1. Ta₂O₅ with an amorphous structure, reaction Ta-O + HBr → Ta-Br + H-O of one molecule with one Ta-O bond, at one 1.9 Å bond picked for a low transition state and for a low product, with the attacked Ta bonded to 5 O, and the leaving O to 2 Ta at an angle of 147° to the bond, in the product: r2SCAN+rVV10 (remark: a learned potential made the glass; other bonds change too; the attacked bond doesn't fully break) distance between the attacked Ta and the leaving O 2.14 Å, distance from the molecule-derived Br to the attacked Ta site 2.67 Å, distance between the attacking molecule's bromine and the transferring hydrogen 3.63 Å, d(O_leaving–H_transferred) 0.98 Å